Calculated properties

Sc6FeSn2 [P-62m]; DFT-r2SCAN; avg. Im ε_inter for λ from 800 to 2500 nm: 35
GeClF [P1]; r²SCAN+rVV10; number of 4s electrons per germanium atom in filled states: 1.8; centre of gravity of the occupied Ge 4s states with respect to the top of the valence band: -4.54 eV; number of 4p electrons per germanium atom in filled states: 1.1; centre of gravity of the occupied Ge 4p states with respect to the top of the valence band: -2.93 eV; number of 3p electrons per chlorine atom in filled states: 5.3; centre of gravity of the occupied Cl 3p states with respect to the top of the valence band: -2.01 eV
ScPdGe [Pnma]; DFT-r2SCAN; Sc-3d N(EF) per eV per Sc atom: 0.72; Pd-4d N(EF) per eV per Pd atom: 0.33; Ge-4s N(EF) per eV per Ge atom: 0.019; Ge-4p N(EF) per eV per Ge atom: 0.49
Li5V(PO4)2F2 [P21/c]; r²SCAN+U; linear pressure coefficient of Eg: -0.4 meV/GPa; computed band-gap deformation potential dE_g/d ln V: 0.04 eV; computed logarithmic volume derivative of the minimum direct bandgap: 0.03 eV; volume dependence of the magnetic moment, ∂ln m/∂ln V: 0.05; B: 83.9 GPa